compound & system & method & remark & transition-state destabilisation relative to the clean surface, both energies referenced to the gas (positive = less stable) [eV] \\
\hline
reaction HCOOH* → COOH* + H* on Ru(0001) precovered with 0.6 p-cymene per nm² & 1.59 nm² cell, cymene: p-cymene & r2SCAN+rVV10//rev-vdW-DF2 & the same calculation in rev-vdW-DF2 missed its lab check on clean surfaces' barriers; the clean surface's cell may differ in width & 0.12 \\
MoO2F2* dissociation to MoOF2* + O* on O/Mo(110) with an initial coverage of 10.7 O atoms/nm² & 1.12 nm² surface supercell & optB88-vdW//rev-vdW-DF2 & the same calculation in rev-vdW-DF2 missed its lab check on clean surfaces' barriers; the layer has a lower arrangement that the search missed; the barrier may be far too high, as the path may not begin at the reactant's lowest pose; the layer rearranges into a higher form than its reference, and a lower one may exist; the clean surface was searched harder than the layer & 2.31 \\
CF3CHO(ads) → CF3CO(ads) + H(ads) on Ir(111) at a N precoverage of 3.9 nm⁻² & 1.03 nm² surface supercell & optB88-vdW//rev-vdW-DF2 & the same calculation in rev-vdW-DF2 missed its lab check on clean surfaces' barriers; the clean surface's value is doubtful & 0.35 \\
RhF6* → RhF5* + F* on Rh(111) precovered with 5.0 C2H5/nm² & 1.01 nm² surface supercell & r2SCAN+rVV10//rev-vdW-DF2 & the same calculation in rev-vdW-DF2 missed its lab check on clean surfaces' barriers; the slab's lower magnetic state isn't used; it binds differently on the clean surface & 0.16 \\